First-principles data

Cd2Hg2SSe3 (space group R3m) by optB88-vdW → calculated gap between filled and empty levels 0.000 eV
Ti$_{2}$Al$_{2}$BaO$_{8}$ (space group No. 147), Zn on the Al site, substituted fraction x = 1/4 by HSE06 hybrid DFT (remark: doubtful: the k-mesh, or the interpolation on it, may be too coarse) → calculated gap between filled and empty levels 0.133 eV
W$_{3}$Se$_{2}$Te$_{4}$ (space group No. 156), Ta on the W site (site 2 of 3), substituted fraction x = 1/12 by DFT-LDA → calculated gap between filled and empty levels 0.000 eV
Ga$_{21}$In$_{3}$Te$_{11}$BrS$_{12}$ (space group No. 157) by HSE06+D3(BJ) → calculated gap between filled and empty levels 0.000 eV